Computed values

| Formula | System | Functional | Remark | Lowest-energy removal cost among the sites examined, any ligands taken off the surface [eV] |
|---|---|---|---|---|
| diamond(100)-(2×1), with one H on each dimer atom, after replacing 7.9 H per nm² by Cl | removal of one surface atom as CCl(g), cell area 1.01 nm² | RPBE//r²SCAN+rVV10 | not checked against measurements; an upper bound | 7.83 |
| monolayer F-terminated Si(111) (one F per top Si atom) after uptake of a further 6.9 F atoms per nm² | removal of one surface atom as SiF3(g), cell area 1.15 nm² | RPBE//r²SCAN+rVV10 | not checked against measurements; a rebuilt layer, which a real surface needn't reach; an upper bound | 1.49 |